## Ruddlesden-Popper distrontium titanate (I4/mmm)
G₀W₀@r2SCAN results
remark: or more
G0W0 electron effective mass along the heaviest direction: 50 m_0